Computed values

1. Cl-terminated Si(110), reaction H2(g) + Cl* → H* + HCl(g) (exchange with a surface group; the two bonds swap partners) at a surface Si atom, slab model with a 1.25 nm² lateral cell: rev-vdW-DF2//r2SCAN+rVV10 (remark: not checked against measurements; a higher saddle may lie on the way; includes the strain of a crowded layer) activation energy from the adsorbed state 1.80 eV, ΔE_TS with reactants at infinite separation as reference 1.75 eV, reverse barrier from the adsorbed products 1.66 eV
2. α-cristobalite SiO2(101) with 4.9 × 10¹⁴ F atoms per cm², ligand transfer F* + Ga(CH3)3 → CH3* + GaF(CH3)2, which hands CH3 to a top Si atom (originally bonded to 3 O and 1 F), periodic surface cell, 1.63 nm² in area: r2SCAN+rVV10 (remark: this method missed its lab check on barriers) activation energy from the adsorbed state 1.01 eV, saddle-point energy relative to the separated reactants 0.58 eV, reverse barrier from the adsorbed products 0.97 eV, overall energy barrier, desorption included (largest energy rise from any state to any later state) 1.01 eV